Simulation summary

With r2SCAN+rVV10, we obtain for an isolated W adatom on Cu(111) with 25% Bi in the top layer (remark: the adatom is metastable, as it's lower once it enters or rearranges the surface; functionals disagree on its spin; the added element's arrangement is assumed) an adatom–surface-atom exchange energy of -2.332 eV.